Simulation summary

With MACE-MPA-0 (machine-learned potential), we obtain for a sheet of Hf3S2Se2Te2 (-0.5% biaxial strain in its plane) an energy relative to the unstrained structure of 0.430 meV atom⁻¹ and an average in-plane stress (tensile positive) of -0.327 N/m. Calculations on Al4P3As (Pm) (-1.5% biaxial strain in the (100) plane) with PBEsol yield an energy relative to the unstrained structure of 4.951 meV atom⁻¹ and a direction-averaged in-plane stress σ_ip (positive for tension) of -2.491 GPa.